Formula	Space group	Functional	ion-clamped dielectric constant (r²SCAN)
scheelite-type AgReO4	-	r²SCAN	4.27
Na2CuAlAs2	P-4m2	r²SCAN	9.03
LiSrH3	P-3m1	r²SCAN	4.28
LiSbS2	Pnma	r²SCAN	7.00